Computed values

- U3Au3Sn4 (space group I-43d): r2SCAN total magnetic moment per atom 0.00 μB/atom
- O3Tl2Zr (space group Pnma, #62): r2SCAN total magnetic moment per atom 0.00 μB/atom
- BiNaSe2 (space group P41212, #92): r2SCAN total magnetic moment per atom 0.00 μB/atom
- Cu2O3Ti (space group C2/m, #12): r²SCAN+U total magnetic moment per atom 0.00 μB/atom
- CsRbNi9In11 (space group R3m): r²SCAN+rVV10 total magnetic moment per atom 0.00 μB/atom
- As26CuIIn26 (space group R3m, #160): HSEsol total magnetic moment per atom 0.00 μB/atom
- As7Nd8O32Pa (space group P1, #1): r2SCAN (remark: 4f moments left out) total magnetic moment per atom 0.00 μB/atom
- NbO5V (space group Pnma, #62): r2SCAN total magnetic moment per atom 0.00 μB/atom
- Ba2BrO4P (space group Pbcm, #57): r²SCAN+rVV10 total magnetic moment per atom 0.00 μB/atom
- As3O12SbSr2 (space group P63/mcm, #193): HSE06 total magnetic moment per atom 0.00 μB/atom
- Si4TaW (space group P4/mmm, #123): r2SCAN total magnetic moment per atom 0.00 μB/atom
- B2O11Ti4 (space group P2/c, #13): r2SCAN total magnetic moment per atom 0.00 μB/atom
- CaMg4S5 (space group R3m, #160): HSE06+D3 total magnetic moment per atom 0.00 μB/atom
- B72Mg35Nd (space group P6/mmm, #191): r2SCAN (remark: 4f moments left out) total magnetic moment per atom 0.00 μB/atom
- BaCN2 (space group R3c, #161): r2SCAN total magnetic moment per atom 0.00 μB/atom
- Al3O6V (space group P1, #1): r²SCAN+U total magnetic moment per atom 0.00 μB/atom